According to DFT (r2SCAN), K4Bi2O5 (space group P-1) has a heat of formation of -1.51 eV per atom.
At the DFT (r2SCAN) level, Ag₂ZnS₄C₄N₄ (space group #15) shows a heat of formation of 0.09 eV per atom.
At the DFT (r2SCAN) level, Li8CrS6 (space group P63cm) shows a heat of formation of -1.33 eV per atom.
According to r2SCAN+rVV10, Tl₅Br₆ (space group #12) has a heat of formation of -0.82 eV per atom.